First-principles data

Within r²SCAN, Nb3MoCo2 (Fmm2) is found to have a mean Bader charge on niobium atoms of 0.74 e, a mean Bader charge on molybdenum atoms of -0.08 e and a mean Bader charge on cobalt atoms of -1.08 e.
Within r²SCAN, Ca2Pd3In5 (Cmc2_1) is found to have a mean Bader charge on calcium atoms of 1.38 e, a mean Bader charge on palladium atoms of -1.08 e and a mean Bader charge on indium atoms of 0.10 e.
SrPtP (P-6m2) was studied in r²SCAN, where its mean Bader charge on strontium atoms equals 1.45 e, its mean Bader charge on platinum atoms equals -0.88 e and its mean Bader charge on phosphorus atoms equals -0.57 e.
Within r2SCAN+rVV10, AgAuSb4 (P2/m) is found to have a mean Bader charge on silver atoms of -0.11 e, a mean Bader charge on gold atoms of -0.55 e and a mean Bader charge on antimony atoms of 0.17 e.
Within r²SCAN, Nb6MnRh (I4/mmm) is found to have a mean Bader charge on niobium atoms of 0.29 e, a mean Bader charge on manganese atoms of -0.26 e and a mean Bader charge on rhodium atoms of -1.46 e.
Within r2SCAN+rVV10, CsHoZnSe3 (Cmcm) is found to have a mean Bader charge on cesium atoms of 0.81 e, a mean Bader charge on holmium atoms of 1.90 e, a mean Bader charge on zinc atoms of 0.73 e and a mean Bader charge on selenium atoms of -1.15 e.
BaPtAuIn (R3m) was studied in r²SCAN, where its mean Bader charge on barium atoms equals 1.34 e, its mean Bader charge on platinum atoms equals -1.08 e, its mean Bader charge on gold atoms equals -0.82 e and its mean Bader charge on indium atoms equals 0.56 e.
La2YScO (P4/mmm) was studied in r2SCAN+rVV10, where its mean Bader charge on lanthanum atoms equals 0.47 e, its mean Bader charge on yttrium atoms equals 0.10 e, its mean Bader charge on scandium atoms equals 0.43 e and its mean Bader charge on oxygen atoms equals -1.48 e.
Sc2NbGa3 (Cmmm) was studied in r²SCAN, where its mean Bader charge on scandium atoms equals 1.35 e, its mean Bader charge on niobium atoms equals 0.33 e and its mean Bader charge on gallium atoms equals -1.01 e.
Ba3Mn2ZrO9 (P6_3/mmc) was studied in r2SCAN+U, where its mean Bader charge on barium atoms equals 1.60 e, its mean Bader charge on manganese atoms equals 1.98 e, its mean Bader charge on zirconium atoms equals 2.61 e and its mean Bader charge on oxygen atoms equals -1.26 e.
Within r²SCAN, BaInGe (P3m1) is found to have a mean Bader charge on barium atoms of 1.23 e, a mean Bader charge on indium atoms of -0.26 e and a mean Bader charge on germanium atoms of -0.97 e.
Within r²SCAN, Ca2Ir3Al9 (C2/c) is found to have a mean Bader charge on calcium atoms of 1.31 e, a mean Bader charge on iridium atoms of -4.95 e and a mean Bader charge on aluminum atoms of 1.36 e.
Within r2SCAN+rVV10, CuGeSe3 (P21/m) is found to have a mean Bader charge on copper atoms of 0.54 e, a mean Bader charge on germanium atoms of 0.99 e and a mean Bader charge on selenium atoms of -0.51 e.
Within r²SCAN, SrMg6Ni6 (Immm) is found to have a mean Bader charge on strontium atoms of 1.15 e, a mean Bader charge on magnesium atoms of 1.41 e and a mean Bader charge on nickel atoms of -1.60 e.
Mg2NiRuAs2 (Ibam) was studied in r²SCAN, where its mean Bader charge on magnesium atoms equals 1.61 e, its mean Bader charge on nickel atoms equals -0.23 e, its mean Bader charge on ruthenium atoms equals -0.68 e and its mean Bader charge on arsenic atoms equals -1.16 e.
Within r²SCAN, BaNi2In9 (P6/mmm) is found to have a mean Bader charge on barium atoms of 1.27 e, a mean Bader charge on nickel atoms of -0.54 e and a mean Bader charge on indium atoms of -0.02 e.
Pd3Bi2 (Ibam) was studied in r²SCAN, where its mean Bader charge on palladium atoms equals -0.32 e and its mean Bader charge on bismuth atoms equals 0.48 e.
Li2Ba3PaO6 (P-3m1) was studied in r²SCAN, where its mean Bader charge on lithium atoms equals 0.87 e, its mean Bader charge on barium atoms equals 1.38 e, its mean Bader charge on protactinium atoms equals 2.80 e and its mean Bader charge on oxygen atoms equals -1.44 e.
BaSrCaWO6 (P222) was studied in r²SCAN, where its mean Bader charge on barium atoms equals 1.59 e, its mean Bader charge on strontium atoms equals 1.65 e, its mean Bader charge on calcium atoms equals 1.57 e, its mean Bader charge on tungsten atoms equals 3.14 e and its mean Bader charge on oxygen atoms equals -1.33 e.
Na3PaU2N6 (C2/m) was studied in r²SCAN, where its mean Bader charge on sodium atoms equals 0.84 e, its mean Bader charge on protactinium atoms equals 2.50 e, its mean Bader charge on uranium atoms equals 2.35 e and its mean Bader charge on nitrogen atoms equals -1.62 e.
La2RhPtGe4 (Amm2) was studied in r²SCAN, where its mean Bader charge on lanthanum atoms equals 1.58 e, its mean Bader charge on rhodium atoms equals -0.92 e, its mean Bader charge on platinum atoms equals -1.27 e and its mean Bader charge on germanium atoms equals -0.24 e.
FePO4·H2O (C2/c) was studied in r2SCAN+U, where its mean Bader charge on iron atoms equals 2.03 e, its mean Bader charge on hydrogen atoms equals 0.66 e, its mean Bader charge on phosphorus atoms equals 3.89 e and its mean Bader charge on oxygen atoms equals -1.45 e.
Mn2HfS4 (P4_122) was studied in r²SCAN, where its mean Bader charge on manganese atoms equals 1.27 e, its mean Bader charge on hafnium atoms equals 2.28 e and its mean Bader charge on sulfur atoms equals -1.21 e.
Mg2Rh4Zn2B (I4/mmm) was studied in r²SCAN, where its mean Bader charge on magnesium atoms equals 1.61 e, its mean Bader charge on rhodium atoms equals -0.91 e, its mean Bader charge on zinc atoms equals 0.23 e and its mean Bader charge on boron atoms equals -0.03 e.
La3Cu4Ga2 (C2/m) was studied in r²SCAN, where its mean Bader charge on lanthanum atoms equals 1.26 e, its mean Bader charge on copper atoms equals -0.65 e and its mean Bader charge on gallium atoms equals -0.59 e.
Within r²SCAN, AgAl2 (Pmmn) is found to have a mean Bader charge on silver atoms of -0.72 e and a mean Bader charge on aluminum atoms of 0.36 e.
BaIr2AsP (I4mm) was studied in r²SCAN, where its mean Bader charge on barium atoms equals 1.30 e, its mean Bader charge on iridium atoms equals -0.41 e, its mean Bader charge on arsenic atoms equals -0.23 e and its mean Bader charge on phosphorus atoms equals -0.25 e.
Within r2SCAN+rVV10, CoIn6Bi2 (P-62m) is found to have a mean Bader charge on cobalt atoms of -0.53 e, a mean Bader charge on indium atoms of 0.20 e and a mean Bader charge on bismuth atoms of -0.34 e.
Ba4ZnIr2O10 (Cmc2_1) was studied in r²SCAN, where its mean Bader charge on barium atoms equals 1.61 e, its mean Bader charge on zinc atoms equals 1.31 e, its mean Bader charge on iridium atoms equals 1.88 e and its mean Bader charge on oxygen atoms equals -1.15 e.
Sc6SnSb2Se3 (C2/m) was studied in r²SCAN, where its mean Bader charge on scandium atoms equals 1.58 e, its mean Bader charge on tin atoms equals -1.70 e, its mean Bader charge on antimony atoms equals -1.64 e and its mean Bader charge on selenium atoms equals -1.50 e.
Within r²SCAN, LaSn2Ge (P4/mmm) is found to have a mean Bader charge on lanthanum atoms of 1.37 e, a mean Bader charge on tin atoms of -0.35 e and a mean Bader charge on germanium atoms of -0.67 e.
Within r²SCAN, NaVO2F2 (P2_1) is found to have a mean Bader charge on sodium atoms of 0.91 e, a mean Bader charge on vanadium atoms of 2.38 e, a mean Bader charge on oxygen atoms of -0.91 e and a mean Bader charge on fluorine atoms of -0.73 e.